r2SCAN+rVV10 predicts that a (111) slab of monoclinic Cs2Sn2Te5 (C2/c, #15) has a surface energy of 0.21 J/m2.